{"compound": "β-Si3N4(0001) (NH2: 6.0 nm⁻², NH: 6.0 nm⁻²)", "system": "etch step (*N)2(*NH)GeF + HF(g) + H2O(g) → (*N)2GeF2···*NH2 + H2O(g) (HF adding across the Ge-N back bond (to *NH), with H2O as the proton's relay; Ge in place of the reacting Si atom), simulation cell of 1.50 nm²", "method": "r2SCAN+rVV10", "highest occupied level of the slab relative to the vacuum level before reaction [eV]": -4.49, "energy of the lowest unoccupied state of the initial slab, referenced to vacuum [eV]": -0.59, "dipole change Δμ per cell along the outward surface normal (TS minus starting surface) [e Å]": -0.67}
{"compound": "C–O bond scission in CO* to give C* + O* on the Rh(111) surface precovered with 6.0 CO/nm²", "system": "in-plane cell area 1.01 nm²", "method": "optB88-vdW//rev-vdW-DF2", "remark": "not checked against measurements", "energy change of the surface reaction, each species adsorbed on its own [eV]": 1.42}
{"compound": "PH3 adsorbed on chlorinated monoclinic HfO2(-111), with 2.3 terminal Cl and 6.9 bridging Cl per nm²", "system": "coverage 0.76 per nm², intact", "method": "ωB97M-V//r2SCAN+rVV10", "remark": "not checked against measurements", "adsorbate binding energy E_b (more negative = stronger binding) [eV]": -0.27}
{"compound": "low-density amorphous structure of InGaZnO4 at 5.24 grams per cubic centimetre", "system": "Ga atom (with a share of the trapped electrons; neighbours O at 1.85, 1.92 and 1.93 Å; nearest metal Ga at 2.42 Å; 3.63 Å from the defect) at interstitial H (charge -1; as a hydroxyl; nearest metals Zn at 2.5 Å, Ga at 2.7 Å, In at 2.9 Å, Ga at 3.3 Å and Ga at 3.6 Å)", "method": "HSE06 on r2SCAN geometries", "remark": "such values missed their lab check; a learned potential made the glass; metals trap two of the electrons, and in HSE06 such forms are almost never as stable as charge +1; includes a lasting rearrangement of the glass", "C_Q(⁷¹Ga) [MHz]": -31.3, "η_Q": 0.11}
{"compound": "amorphous TiO2 with 4.1×10¹⁴ OH/cm²", "system": "reaction O-H* + MoCl5 → O-MoCl4* + HCl at a full inhibitor layer of 3-hexyne (bound by hexyne + H* → C6H11*; 2.7 per nm²), less one molecule per cell,, A = 1.46 nm² per cell", "method": "HSE06-D3(BJ)//r2SCAN+rVV10", "remark": "not checked against measurements; an unconfirmed saddle; its electronic state is in doubt; one patch of a glass that a learned potential made", "transition-state level, with the zero of energy at the separated reactants [eV]": -0.35, "E_a from the adsorbed state [eV]": 1.09, "shift of the transition-state energy by the inhibitor, inhibited less uninhibited surface, each at its best site [eV]": 0.77}
{"compound": "methylated a-SiO2 (SiOCH model) with 2.8 Si-CH3 and 1.4 OH per nm²", "system": "reaction O-[C3H9Si]* + Hf(NMe2)4 → O-Hf(NMe2)3* + [C3H9Si]NMe2 (Hf(NMe2)4 = tetrakis(dimethylamido)hafnium) at a full inhibitor layer of (dimethylamino)trimethylsilane (bound by SiMe3(NMe2) + H* → SiC3H9* + C2H7N; 0.7 per nm²), 1.45 nm² slab cell, gas phase at 10 Pa", "method": "transition-state theory on ωB97M-V//r2SCAN+rVV10", "remark": "not checked against measurements; an unconfirmed saddle; one patch of a glass that a learned potential made; the slab may have a lower form; with estimated vibrations", "common logarithm of the net per-site reaction rate in s⁻¹ at 150 °C, competition from other reactions ignored": -10.9, "common logarithm of the net per-site reaction rate in s⁻¹ at 250 °C, competition from other reactions ignored": -9.9, "common logarithm of the net per-site reaction rate in s⁻¹ at 350 °C, competition from other reactions ignored": -9.1}
{"compound": "InP (F-43m) at 6.25% Se occupancy of the P site (1.2×10²¹ Se atoms per cm³)", "system": "regular array of uncharged dopant atoms, r2SCAN+rVV10-optimized cell of the undoped host, spin-orbit effects omitted", "method": "TASK on r2SCAN geometries", "remark": "the same calculation in HSE06 missed its lab check; the sampled k-points may miss some valleys", "increase in the optical gap ΔE_g,opt (undoped host, equal electron density in jellium) [eV]": 0.937, "electron effective mass from the plasma frequency (undoped host in jellium, same n) [m_0]": 0.308, "unscreened ħω_p (undoped host, same electron count, jellium background) [eV]": 2.34}
{"compound": "InAs (F-43m) at 6.25% Se occupancy of the As site (1.1×10²¹ Se atoms per cm³)", "system": "regular array of uncharged dopant atoms, r2SCAN+rVV10-optimized cell of the undoped host, spin-orbit effects omitted", "method": "HSE06 on r2SCAN geometries", "remark": "not checked against measurements", "electron–dopant scattering potential (rms matrix element × cell volume) for states 1.03 Å⁻¹ apart and 1.19 eV from the band edge [eV Å³]": 42}
{"compound": "the reaction Ru(CH3)Cp(CO)2* → RuCp(CO)2* + CH3* on Ru(0001)", "method": "RPBE//rev-vdW-DF2", "remark": "this method puts whole depositions too far uphill", "energy change of the surface reaction, each species adsorbed on its own [eV]": -1.28}
{"compound": "CH3N(CH)CHCN(CH3)CH3(ads) on Co(0001)", "method": "r2SCAN+rVV10//rev-vdW-DF2", "remark": "the same calculation in rev-vdW-DF2 missed its lab check", "formation energy relative to CH4(g), NH3(g) and H2(g) [eV]": 6.88}
{"compound": "Zn-doped wurtzite Al0.67Sc0.33N with 6.25% cation substitution and compensating N vacancies on 2.08% of N sites", "system": "fully relaxed, single Al29Sc16Zn3N47 SQS", "method": "r2SCAN+rVV10", "c-axis longitudinal acoustic velocity with piezoelectric stiffening [km s⁻¹]": 8.46}
{"compound": "Ir(111)-(2×2)-O (θ = 1/4, fcc sites)", "system": "reacted NF3 (split into NO (with O from the slab, with no bond to the surface) and 3 × F (on Ir)), adsorbed at a surface density of 0.98 × 10¹⁴ per cm²", "method": "r2SCAN on r2SCAN+rVV10 geometries", "remark": "other products may be lower", "work function after adsorption [eV]": 5.54}